orthorhombic WRuPdSi3 [Pmm2] | DFT-PBEsol | volume: 15.9 Å³ per atom